DFT results

A surface Pt atom (bonded to 9 Pt, and to As of the adsorbate; 0.1 Å above the adsorbate-free surface's top heavy atom) beside intact adsorbed AsH3 on clean Pt(111) (areal coverage of 0.94 per square nanometer) was studied in r2SCAN+rVV10 (remark: at best metastable, as a reacted form is lower), where its shortest bond length Pt-Pt equals 2.81 Å, its longest bond length Pt-Pt equals 2.84 Å and its bond length Pt-As (to the adsorbate) equals 2.33 Å.